Relaxed structures from a DFT study of SiH3SiHSiH3 adsorbed on Co/Si-terminated CoSi(100) precovered with 3.2 Me-amd per nm²

They can include metastable forms and reference structures, such as a clean host or a free molecule. Learned potentials proposed many of the starting structures, and made any amorphous part.

A slab (C20Co64H52N10Si67), relaxed in rev-vdW-DF2 with the first 64 atoms held:
213
Lattice="12.4992 0 0 0 12.4992 0 0 0 25" pbc="T T F"
Co 0 2.219 6
Co 6.25 2.219 6
Co 3.125 5.344 6
Co 9.374 5.344 6
Co 0 8.469 6
Co 6.25 8.469 6
Co 3.125 11.594 6
Co 9.374 11.594 6
Si 0.983 0 6.055
Si 7.232 0 6.055
Si 4.107 3.125 6.055
Si 10.357 3.125 6.055
Si 0.983 6.25 6.055
Si 7.232 6.25 6.055
Si 4.107 9.374 6.055
Si 10.357 9.374 6.055
Si 4.687 0.58 6.874
Si 10.937 0.58 6.874
Co 2.468 1.562 6.929
Co 8.718 1.562 6.929
Si 1.562 3.704 6.874
Si 7.812 3.704 6.874
Co 5.593 4.687 6.929
Co 11.842 4.687 6.929
Si 4.687 6.829 6.874
Si 10.937 6.829 6.874
Co 2.468 7.812 6.929
Co 8.718 7.812 6.929
Si 1.562 9.954 6.874
Si 7.812 9.954 6.874
Co 5.593 10.937 6.929
Co 11.842 10.937 6.929
Co 4.687 2.468 8.21
Co 10.937 2.468 8.21
Co 1.562 5.593 8.21
Co 7.812 5.593 8.21
Co 4.687 8.718 8.21
Co 10.937 8.718 8.21
Co 1.562 11.842 8.21
Co 7.812 11.842 8.21
Si 0.58 1.562 8.264
Si 6.829 1.562 8.264
Si 3.704 4.687 8.264
Si 9.954 4.687 8.264
Si 0.58 7.812 8.264
Si 6.829 7.812 8.264
Si 3.704 10.937 8.264
Si 9.954 10.937 8.264
Co 5.344 0 9.139
Co 11.594 0 9.139
Si 3.125 0.983 9.084
Si 9.374 0.983 9.084
Co 2.219 3.125 9.139
Co 8.469 3.125 9.139
Si 0 4.107 9.084
Si 6.25 4.107 9.084
Co 5.344 6.25 9.139
Co 11.594 6.25 9.139
Si 3.125 7.232 9.084
Si 9.374 7.232 9.084
Co 2.219 9.374 9.139
Co 8.469 9.374 9.139
Si 0 10.357 9.084
Si 6.25 10.357 9.084
Co -0.001 2.204 10.424
Co 6.274 2.23 10.424
Co 3.132 5.341 10.422
Co 9.374 5.343 10.437
Co 0.022 8.469 10.405
Co 6.272 8.478 10.433
Co 3.151 11.598 10.418
Co 9.398 11.614 10.423
Si 7.243 0.009 10.485
Si 4.103 3.12 10.461
Si 10.359 3.094 10.524
Si 0.987 6.237 10.487
Si 7.231 6.27 10.499
Si 4.116 9.361 10.497
Si 10.359 9.384 10.464
Si 0.981 12.488 10.479
Si 4.735 0.538 11.305
Si 10.96 0.552 11.349
Co 2.454 1.548 11.313
Si 1.565 3.668 11.323
Si 7.843 3.721 11.291
Co 11.87 4.625 11.318
Co 5.593 4.686 11.305
Si 4.69 6.793 11.316
Si 10.934 6.812 11.269
Co 2.486 7.788 11.335
Si 1.585 9.933 11.298
Si 7.824 9.944 11.333
Co 11.868 10.904 11.321
Co 8.711 1.568 11.384
Co 8.702 7.831 11.368
Co 5.614 10.902 11.362
Co 10.989 8.718 12.528
Co 4.685 2.436 12.552
Co 1.577 5.571 12.59
Co 4.718 8.631 12.59
Co 1.601 11.828 12.573
Co 7.833 11.837 12.566
Co 10.932 2.414 12.677
Co 7.864 5.618 12.698
Si 0.556 1.512 12.82
Si 6.857 1.495 12.841
Si 3.648 4.625 12.807
Si 10.03 4.623 12.796
Si 0.62 7.797 12.783
Si 3.751 10.886 12.784
Si 9.993 10.949 12.763
Si 6.854 7.83 12.891
Si 6.229 3.921 13.304
Co 11.577 6.206 13.326
Si 3.208 0.847 13.375
Co 2.278 9.312 13.432
Co 2.22 2.93 13.542
Co 8.409 3.15 13.535
Co 5.327 6.05 13.525
Si 9.49 7.234 13.466
Co 11.674 12.302 13.513
Co 5.372 12.393 13.533
Si 0.119 4.054 13.603
Si 3.114 7.172 13.631
Co 8.534 9.441 13.579
Si 0.073 10.181 13.565
Si 6.294 10.258 13.627
Si 9.412 0.794 13.682
Si 8.019 4.977 14.924
H 4.838 6.372 14.938
H 8.413 3.331 15.125
N 12.116 9.828 15.334
N 0.062 4.004 15.445
H 10.991 5.348 15.415
H 0.302 7.851 15.371
N 2.506 9.492 15.358
N 5.859 10.076 15.422
N 9.092 0.34 15.467
H 5.99 1.928 15.544
N 2.091 2.943 15.469
H 2.706 5.149 15.54
N 2.724 7.213 15.456
N 8.859 10.417 15.462
H 1.784 11.443 15.474
N 11.922 12.098 15.457
N 5.68 12.359 15.481
H 11.984 1.664 15.608
H 4.022 2.26 15.594
H 3.524 11.312 15.591
Si 5.807 5.216 15.678
H 6.601 8.131 15.657
H 4.85 8.258 15.686
H 9.976 2.205 15.782
H 11.096 8.028 15.785
H 8.964 8.364 15.819
C 12.085 8.494 15.903
C 2.587 10.832 15.905
H 0.991 0.842 16.046
C 5.768 8.755 16.011
C 12.393 0.792 16.123
C 1.063 3.424 16.137
H 5.057 4.009 16.129
C 2.637 8.411 16.094
C 12.027 10.936 16.09
C 5.756 11.207 16.139
C 8.926 11.611 16.057
C 5.958 1.078 16.234
C 3.144 2.306 16.233
C 11.571 4.773 16.16
C 2.599 5.996 16.226
C 9.437 1.451 16.368
C 8.878 9.286 16.401
H 2.879 1.265 16.517
H 6.941 1.023 16.716
H 10.868 4.137 16.731
H 1.6 5.931 16.69
H 8.555 1.957 16.798
H 12.023 5.499 16.855
H 5.735 6.09 16.909
H 5.212 1.288 17.016
Si 8.79 5.843 17.02
H 3.359 5.902 17.022
H 12.351 8.488 16.969
H 7.96 9.203 16.999
H 2.521 10.88 17.002
H 3.41 2.861 17.148
H 5.796 8.773 17.107
H 9.728 9.323 17.101
H 12.126 0.857 17.191
H 10.089 1.135 17.189
H 10.107 6.496 17.315
H 7.777 6.829 17.498
C 0.983 3.342 17.643
C 2.707 8.388 17.601
C 12.144 10.813 17.592
C 5.627 11.144 17.644
C 8.829 11.673 17.58
H 8.263 0.056 17.898
H 8.683 4.654 17.939
H 3.636 7.898 17.933
H 0.642 10.447 17.874
H 4.588 10.885 17.903
H 1.382 2.384 18.001
H 12.45 3.436 17.997
H 1.871 7.801 18.013
H 2.672 9.386 18.045
H 11.417 10.09 17.985
H 8.339 10.797 18.003
H 9.819 11.747 18.049
H 1.577 4.14 18.12
H 6.271 10.383 18.097
H 11.984 11.765 18.105
H 5.856 12.104 18.113

A slab (C20Co64H52N10Si67), relaxed in rev-vdW-DF2 with the first 64 atoms held:
213
Lattice="12.4992 0 0 0 12.4992 0 0 0 25" pbc="T T F"
Co 0 2.219 6
Co 6.25 2.219 6
Co 3.125 5.344 6
Co 9.374 5.344 6
Co 0 8.469 6
Co 6.25 8.469 6
Co 3.125 11.594 6
Co 9.374 11.594 6
Si 0.983 0 6.055
Si 7.232 0 6.055
Si 4.107 3.125 6.055
Si 10.357 3.125 6.055
Si 0.983 6.25 6.055
Si 7.232 6.25 6.055
Si 4.107 9.374 6.055
Si 10.357 9.374 6.055
Si 4.687 0.58 6.874
Si 10.937 0.58 6.874
Co 2.468 1.562 6.929
Co 8.718 1.562 6.929
Si 1.562 3.704 6.874
Si 7.812 3.704 6.874
Co 5.593 4.687 6.929
Co 11.842 4.687 6.929
Si 4.687 6.829 6.874
Si 10.937 6.829 6.874
Co 2.468 7.812 6.929
Co 8.718 7.812 6.929
Si 1.562 9.954 6.874
Si 7.812 9.954 6.874
Co 5.593 10.937 6.929
Co 11.842 10.937 6.929
Co 4.687 2.468 8.21
Co 10.937 2.468 8.21
Co 1.562 5.593 8.21
Co 7.812 5.593 8.21
Co 4.687 8.718 8.21
Co 10.937 8.718 8.21
Co 1.562 11.842 8.21
Co 7.812 11.842 8.21
Si 0.58 1.562 8.264
Si 6.829 1.562 8.264
Si 3.704 4.687 8.264
Si 9.954 4.687 8.264
Si 0.58 7.812 8.264
Si 6.829 7.812 8.264
Si 3.704 10.937 8.264
Si 9.954 10.937 8.264
Co 5.344 0 9.139
Co 11.594 0 9.139
Si 3.125 0.983 9.084
Si 9.374 0.983 9.084
Co 2.219 3.125 9.139
Co 8.469 3.125 9.139
Si 0 4.107 9.084
Si 6.25 4.107 9.084
Co 5.344 6.25 9.139
Co 11.594 6.25 9.139
Si 3.125 7.232 9.084
Si 9.374 7.232 9.084
Co 2.219 9.374 9.139
Co 8.469 9.374 9.139
Si 0 10.357 9.084
Si 6.25 10.357 9.084
Co 0.012 2.226 10.431
Co 6.26 2.214 10.415
Co 3.132 5.336 10.421
Co 9.398 5.349 10.414
Co 0.032 8.49 10.417
Co 6.265 8.463 10.411
Co 3.132 11.595 10.434
Co 9.396 11.614 10.42
Si 0.992 0.009 10.504
Si 4.095 3.102 10.495
Si 10.36 3.116 10.5
Si 0.987 6.237 10.488
Si 7.24 6.247 10.477
Si 4.109 9.364 10.49
Si 10.369 9.391 10.46
Si 7.228 12.495 10.487
Si 4.684 0.542 11.3
Si 10.954 0.557 11.339
Si 7.827 3.68 11.314
Co 5.607 4.63 11.303
Si 4.699 6.812 11.277
Si 10.966 6.82 11.292
Co 2.482 7.791 11.329
Co 8.73 7.818 11.307
Si 1.609 9.938 11.338
Si 7.823 9.928 11.306
Co 5.607 10.869 11.32
Co 11.854 10.951 11.332
Co 2.47 1.547 11.377
Co 8.713 1.546 11.366
Si 1.561 3.663 11.355
Co 11.845 4.662 11.365
Co 10.997 8.754 12.548
Co 4.722 2.442 12.601
Co 10.944 2.409 12.6
Co 1.567 5.572 12.591
Co 7.86 5.589 12.563
Co 4.733 8.708 12.59
Co 1.597 11.85 12.63
Co 7.83 11.81 12.558
Si 6.854 1.532 12.831
Si 3.671 4.646 12.78
Si 9.984 4.652 12.819
Si 0.607 7.77 12.773
Si 6.863 7.801 12.842
Si 3.702 10.886 12.845
Si 9.957 10.932 12.772
Si 0.57 1.511 12.881
Co 5.386 6.15 13.31
Co 5.373 12.394 13.339
Si 9.482 7.174 13.389
Si 0.096 10.272 13.42
Co 8.505 3.05 13.512
Si 6.267 4.015 13.476
Co 11.61 6.216 13.459
Si 3.243 7.12 13.518
Co 8.552 9.273 13.492
Si 3.245 0.939 13.641
Si 9.4 0.859 13.63
Co 2.192 3.028 13.567
Si 12.492 4.045 13.623
Co 2.205 9.203 13.57
Si 6.378 10.238 13.597
Co 11.577 12.329 13.638
H 8.866 3.129 15.095
H 5.379 6.424 15.241
H 7.07 0.971 15.323
H 11.884 1.933 15.334
N 3.326 6.896 15.341
N 9.082 0.409 15.405
Si 7.48 3.974 15.446
N 11.825 3.973 15.368
N 11.8 6.246 15.391
N 8.597 9.606 15.391
H 10.672 9.591 15.398
H 4.288 9.67 15.436
N 6.331 9.946 15.427
H 4.497 11.774 15.41
N 3.205 0.882 15.492
N 2.374 3.036 15.52
H 12.209 8.272 15.516
N 2.267 8.904 15.52
H 4.296 5.016 15.579
N 11.317 12.381 15.588
H 1.818 5.044 15.721
C 4.444 6.085 15.778
H 9.444 6.556 15.839
H 1.699 10.852 15.783
H 0.872 0.021 15.915
C 7.785 0.541 16.037
C 11.632 2.725 16.039
C 11.696 5.115 16.059
H 7.127 7.117 16.143
C 2.794 7.854 16.122
C 9.848 9.471 16.107
C 5.129 9.56 16.123
C 7.497 9.762 16.09
C 10.142 0.088 16.165
C 2.787 1.968 16.18
C 12.145 7.406 16.179
C 4.048 12.42 16.182
H 10.578 2.585 16.335
Si 8.138 6.038 16.332
H 7.378 12.068 16.348
C 2.058 4.187 16.358
H 5.194 8.501 16.418
C 1.695 9.926 16.357
C 12.458 12.375 16.499
H 9.901 8.47 16.551
H 0.65 9.692 16.627
H 4.872 0.408 16.729
H 0.624 7.253 16.651
H 4.688 6.218 16.844
H 7.84 1.196 16.918
H 12.271 2.628 16.934
H 9.977 10.212 16.907
H 3.484 11.783 16.878
H 1.218 3.989 17.037
H 2.916 4.451 16.998
H 11.427 7.614 16.987
H 4.938 10.157 17.031
H 0.023 11.436 17.065
H 12.405 0.688 17.238
H 2.255 10.094 17.294
H 5.718 2.049 17.529
Si 6.646 3.221 17.521
C 11.483 5.109 17.553
C 2.832 7.697 17.628
C 7.45 9.692 17.598
C 9.972 0.055 17.669
C 2.776 1.932 17.689
H 8.29 5.903 17.831
H 10.752 5.877 17.839
H 11.114 4.143 17.914
H 2.907 6.637 17.902
H 6.974 8.747 17.908
H 9.002 12.126 17.949
H 8.445 9.717 18.049
H 6.851 10.513 18.019
H 2.955 0.925 18.076
H 9.999 1.079 18.082
H 1.799 2.275 18.065
H 3.538 2.602 18.117
H 5.85 4.373 18.076
H 12.42 5.338 18.089
H 1.924 8.101 18.093
H 3.69 8.224 18.076
H 10.758 11.973 18.162
H 7.693 2.921 18.563

A slab (C20Co64H52N10Si67), relaxed in rev-vdW-DF2 with the first 64 atoms held:
213
Lattice="12.4992 0 0 0 12.4992 0 0 0 25" pbc="T T F"
Co 0 2.219 6
Co 6.25 2.219 6
Co 3.125 5.344 6
Co 9.374 5.344 6
Co 0 8.469 6
Co 6.25 8.469 6
Co 3.125 11.594 6
Co 9.374 11.594 6
Si 0.983 0 6.055
Si 7.232 0 6.055
Si 4.107 3.125 6.055
Si 10.357 3.125 6.055
Si 0.983 6.25 6.055
Si 7.232 6.25 6.055
Si 4.107 9.374 6.055
Si 10.357 9.374 6.055
Si 4.687 0.58 6.874
Si 10.937 0.58 6.874
Co 2.468 1.562 6.929
Co 8.718 1.562 6.929
Si 1.562 3.704 6.874
Si 7.812 3.704 6.874
Co 5.593 4.687 6.929
Co 11.842 4.687 6.929
Si 4.687 6.829 6.874
Si 10.937 6.829 6.874
Co 2.468 7.812 6.929
Co 8.718 7.812 6.929
Si 1.562 9.954 6.874
Si 7.812 9.954 6.874
Co 5.593 10.937 6.929
Co 11.842 10.937 6.929
Co 4.687 2.468 8.21
Co 10.937 2.468 8.21
Co 1.562 5.593 8.21
Co 7.812 5.593 8.21
Co 4.687 8.718 8.21
Co 10.937 8.718 8.21
Co 1.562 11.842 8.21
Co 7.812 11.842 8.21
Si 0.58 1.562 8.264
Si 6.829 1.562 8.264
Si 3.704 4.687 8.264
Si 9.954 4.687 8.264
Si 0.58 7.812 8.264
Si 6.829 7.812 8.264
Si 3.704 10.937 8.264
Si 9.954 10.937 8.264
Co 5.344 0 9.139
Co 11.594 0 9.139
Si 3.125 0.983 9.084
Si 9.374 0.983 9.084
Co 2.219 3.125 9.139
Co 8.469 3.125 9.139
Si 0 4.107 9.084
Si 6.25 4.107 9.084
Co 5.344 6.25 9.139
Co 11.594 6.25 9.139
Si 3.125 7.232 9.084
Si 9.374 7.232 9.084
Co 2.219 9.374 9.139
Co 8.469 9.374 9.139
Si 0 10.357 9.084
Si 6.25 10.357 9.084
Co 0.013 2.226 10.431
Co 6.26 2.214 10.415
Co 3.132 5.336 10.421
Co 9.398 5.349 10.414
Co 0.032 8.49 10.417
Co 6.265 8.463 10.411
Co 3.132 11.596 10.434
Co 9.396 11.614 10.42
Si 0.992 0.009 10.504
Si 4.095 3.102 10.495
Si 10.36 3.116 10.5
Si 0.987 6.237 10.488
Si 7.24 6.247 10.477
Si 4.109 9.364 10.489
Si 10.369 9.391 10.46
Si 7.228 12.496 10.487
Si 4.684 0.543 11.3
Si 10.954 0.557 11.339
Si 7.827 3.68 11.314
Co 5.607 4.63 11.303
Si 4.699 6.812 11.277
Si 10.965 6.82 11.292
Co 2.482 7.792 11.328
Co 8.73 7.818 11.307
Si 1.609 9.939 11.338
Si 7.823 9.928 11.306
Co 5.607 10.87 11.32
Co 11.854 10.951 11.332
Co 2.47 1.547 11.378
Co 8.713 1.546 11.365
Si 1.561 3.664 11.355
Co 11.845 4.662 11.365
Co 10.997 8.755 12.548
Co 4.723 2.442 12.601
Co 10.944 2.41 12.6
Co 1.567 5.572 12.591
Co 7.861 5.589 12.563
Co 4.733 8.708 12.589
Co 7.83 11.81 12.558
Co 1.597 11.85 12.63
Si 6.854 1.532 12.831
Si 3.672 4.646 12.78
Si 9.985 4.652 12.82
Si 0.607 7.771 12.772
Si 6.864 7.801 12.842
Si 3.702 10.886 12.845
Si 9.957 10.932 12.772
Si 0.571 1.512 12.882
Co 5.386 6.15 13.31
Co 5.373 12.395 13.338
Si 9.482 7.175 13.39
Si 0.096 10.272 13.42
Co 8.505 3.05 13.511
Si 6.268 4.016 13.477
Co 11.61 6.216 13.459
Si 3.243 7.121 13.518
Co 8.552 9.274 13.492
Si 3.245 0.94 13.64
Si 9.4 0.859 13.629
Co 2.193 3.029 13.567
Si 12.493 4.045 13.623
Co 2.204 9.203 13.57
Si 6.377 10.238 13.596
Co 11.577 12.33 13.638
H 8.866 3.127 15.095
H 5.382 6.43 15.238
H 7.07 0.976 15.323
H 11.851 1.937 15.326
N 3.327 6.898 15.341
N 9.082 0.412 15.405
Si 7.482 3.974 15.446
N 11.831 3.977 15.37
N 11.805 6.25 15.39
N 8.593 9.609 15.391
H 10.669 9.614 15.401
H 4.284 9.675 15.436
N 6.328 9.946 15.426
H 4.499 11.777 15.409
N 3.204 0.882 15.492
N 2.376 3.037 15.521
H 12.188 8.281 15.513
N 2.266 8.905 15.519
H 4.303 5.02 15.58
N 11.316 12.383 15.588
H 1.826 5.047 15.721
C 4.448 6.089 15.777
H 9.451 6.553 15.841
H 1.699 10.853 15.783
H 0.871 0.024 15.914
C 7.784 0.541 16.035
C 11.633 2.729 16.041
C 11.712 5.12 16.061
C 2.795 7.855 16.122
C 9.845 9.478 16.107
C 5.125 9.562 16.122
C 7.493 9.762 16.09
C 10.141 0.09 16.165
C 2.787 1.968 16.18
H 7.135 7.116 16.151
C 12.139 7.415 16.175
C 4.048 12.421 16.182
Si 8.146 6.036 16.335
H 7.375 12.066 16.34
H 10.583 2.607 16.364
C 2.064 4.189 16.358
H 5.188 8.503 16.416
C 1.694 9.927 16.356
H 9.906 8.473 16.541
C 12.457 12.377 16.499
H 0.623 7.274 16.641
H 0.648 9.693 16.625
H 4.871 0.41 16.73
H 4.695 6.225 16.841
H 7.837 1.19 16.921
H 12.293 2.616 16.918
H 9.965 10.212 16.915
H 3.485 11.782 16.877
H 1.225 3.994 17.039
H 2.925 4.451 16.997
H 11.423 7.611 16.988
H 4.937 10.159 17.031
H 0.024 11.437 17.064
H 12.404 0.689 17.238
H 2.253 10.093 17.295
H 5.716 2.051 17.527
Si 6.646 3.222 17.52
C 11.522 5.121 17.558
C 2.832 7.697 17.627
C 7.444 9.689 17.597
C 9.97 0.057 17.669
C 2.775 1.932 17.689
H 10.741 5.839 17.845
H 8.3 5.897 17.834
H 11.233 4.138 17.943
H 2.912 6.638 17.901
H 6.954 8.751 17.905
H 9.003 12.121 17.948
H 8.439 9.699 18.05
H 6.855 10.518 18.02
H 2.949 0.923 18.075
H 9.989 1.081 18.081
H 1.802 2.28 18.065
H 3.542 2.596 18.117
H 5.851 4.375 18.075
H 12.448 5.431 18.072
H 1.923 8.098 18.092
H 3.687 8.228 18.076
H 10.759 11.981 18.163
H 7.692 2.92 18.564

A slab (C20Co64H52N10Si67), relaxed in rev-vdW-DF2 with the first 64 atoms held:
213
Lattice="12.4992 0 0 0 12.4992 0 0 0 25" pbc="T T F"
Co 0 2.219 6
Co 6.25 2.219 6
Co 3.125 5.344 6
Co 9.374 5.344 6
Co 0 8.469 6
Co 6.25 8.469 6
Co 3.125 11.594 6
Co 9.374 11.594 6
Si 0.983 0 6.055
Si 7.232 0 6.055
Si 4.107 3.125 6.055
Si 10.357 3.125 6.055
Si 0.983 6.25 6.055
Si 7.232 6.25 6.055
Si 4.107 9.374 6.055
Si 10.357 9.374 6.055
Si 4.687 0.58 6.874
Si 10.937 0.58 6.874
Co 2.468 1.562 6.929
Co 8.718 1.562 6.929
Si 1.562 3.704 6.874
Si 7.812 3.704 6.874
Co 5.593 4.687 6.929
Co 11.842 4.687 6.929
Si 4.687 6.829 6.874
Si 10.937 6.829 6.874
Co 2.468 7.812 6.929
Co 8.718 7.812 6.929
Si 1.562 9.954 6.874
Si 7.812 9.954 6.874
Co 5.593 10.937 6.929
Co 11.842 10.937 6.929
Co 4.687 2.468 8.21
Co 10.937 2.468 8.21
Co 1.562 5.593 8.21
Co 7.812 5.593 8.21
Co 4.687 8.718 8.21
Co 10.937 8.718 8.21
Co 1.562 11.842 8.21
Co 7.812 11.842 8.21
Si 0.58 1.562 8.264
Si 6.829 1.562 8.264
Si 3.704 4.687 8.264
Si 9.954 4.687 8.264
Si 0.58 7.812 8.264
Si 6.829 7.812 8.264
Si 3.704 10.937 8.264
Si 9.954 10.937 8.264
Co 5.344 0 9.139
Co 11.594 0 9.139
Si 3.125 0.983 9.084
Si 9.374 0.983 9.084
Co 2.219 3.125 9.139
Co 8.469 3.125 9.139
Si 0 4.107 9.084
Si 6.25 4.107 9.084
Co 5.344 6.25 9.139
Co 11.594 6.25 9.139
Si 3.125 7.232 9.084
Si 9.374 7.232 9.084
Co 2.219 9.374 9.139
Co 8.469 9.374 9.139
Si 0 10.357 9.084
Si 6.25 10.357 9.084
Co 0.014 2.224 10.426
Co 6.261 2.212 10.421
Co 3.137 5.338 10.429
Co 9.376 5.348 10.435
Co 0.033 8.49 10.415
Co 6.264 8.452 10.419
Co 3.131 11.588 10.432
Co 9.395 11.61 10.419
Si 0.99 0.009 10.498
Si 4.09 3.1 10.486
Si 10.367 3.117 10.495
Si 0.991 6.242 10.484
Si 7.234 6.243 10.501
Si 4.111 9.358 10.49
Si 10.367 9.393 10.458
Si 7.23 12.491 10.488
Si 4.684 0.522 11.295
Si 10.95 0.565 11.333
Si 7.839 3.709 11.284
Co 5.611 4.652 11.286
Si 4.704 6.802 11.302
Si 10.97 6.828 11.291
Co 2.483 7.795 11.33
Co 8.723 7.795 11.333
Si 1.602 9.945 11.336
Si 7.822 9.919 11.306
Co 5.61 10.858 11.323
Co 11.853 10.959 11.329
Co 2.46 1.543 11.369
Co 8.715 1.554 11.355
Si 1.561 3.665 11.353
Co 11.859 4.674 11.35
Co 11.002 8.765 12.539
Co 4.684 2.403 12.587
Co 10.946 2.421 12.599
Co 1.567 5.579 12.594
Co 4.733 8.687 12.595
Co 7.835 11.806 12.563
Co 1.594 11.86 12.627
Co 7.871 5.575 12.733
Si 6.862 1.492 12.823
Si 3.659 4.643 12.779
Si 10.037 4.651 12.781
Si 0.607 7.785 12.776
Si 6.849 7.801 12.849
Si 3.701 10.885 12.841
Si 9.96 10.939 12.768
Si 0.566 1.522 12.877
Si 6.206 3.903 13.315
Co 5.371 12.372 13.346
Co 5.385 6.093 13.4
Si 9.511 7.195 13.405
Si 0.089 10.295 13.422
Co 8.49 3.102 13.467
Co 11.608 6.234 13.476
Si 3.21 7.141 13.502
Co 8.551 9.268 13.477
Si 3.221 0.915 13.63
Si 9.392 0.895 13.613
Co 2.19 3.023 13.56
Si 12.496 4.059 13.636
Co 2.2 9.237 13.561
Si 6.395 10.231 13.615
Co 11.565 12.361 13.63
H 8.826 3.291 15.039
Si 7.846 4.684 14.952
H 5.41 6.545 15.211
H 7.107 1.213 15.332
N 3.326 6.96 15.319
N 9.067 0.506 15.398
H 11.907 1.974 15.369
N 11.848 4.011 15.393
N 11.83 6.287 15.423
N 8.648 9.597 15.372
H 4.635 11.853 15.391
N 3.24 0.883 15.483
N 2.402 3.037 15.509
H 4.319 5.104 15.541
H 12.42 8.274 15.539
N 2.308 8.985 15.511
H 4.35 9.709 15.499
N 6.394 9.957 15.45
H 10.44 8.634 15.554
H 10.585 10.376 15.561
N 11.298 12.463 15.578
H 1.881 5.055 15.696
C 4.462 6.174 15.732
H 1.758 10.941 15.781
H 0.85 0.076 15.926
C 9.976 9.542 15.935
C 7.747 0.617 15.996
C 11.66 2.767 16.074
C 11.739 5.154 16.088
C 2.825 7.93 16.108
C 7.577 9.796 16.099
H 7.266 12.134 16.102
C 10.117 0.156 16.155
C 2.831 1.977 16.168
H 5.415 2.726 16.215
C 12.237 7.431 16.212
C 5.202 9.59 16.171
C 4.162 12.488 16.163
C 2.12 4.202 16.338
H 10.606 2.628 16.375
C 1.766 10.016 16.358
H 5.257 8.533 16.474
C 12.429 12.412 16.496
Si 8.407 6.213 16.642
H 9.556 7.144 16.581
H 4.965 0.54 16.681
Si 6.439 3.721 16.669
H 7.161 7.037 16.724
H 0.672 7.201 16.74
H 0.73 9.784 16.658
H 4.713 6.307 16.793
H 3.661 11.826 16.885
H 7.778 1.127 16.966
H 12.305 2.673 16.966
H 1.288 4.022 17.029
H 2.994 4.458 16.962
H 11.497 7.727 16.974
H 10.007 9.535 17.035
H 12.482 11.447 17.018
H 5.034 10.195 17.079
H 12.374 0.692 17.272
H 2.353 10.181 17.279
H 7.391 3.02 17.595
H 5.727 4.664 17.595
C 11.575 5.129 17.59
C 2.881 7.769 17.613
C 7.547 9.823 17.609
C 9.951 0.032 17.652
C 2.883 1.948 17.676
H 11.034 4.235 17.92
H 11.023 6.008 17.938
H 2.957 6.708 17.883
H 8.945 12.196 17.915
H 8.502 5.495 17.961
H 7.009 8.94 17.987
H 7.009 10.712 17.972
H 2.928 0.921 18.055
H 10.111 1.008 18.144
H 1.994 2.432 18.103
H 3.764 2.491 18.058
H 0.054 5.138 18.102
H 1.978 8.174 18.087
H 3.743 8.294 18.057
H 8.544 9.816 18.055
H 10.671 11.822 18.077
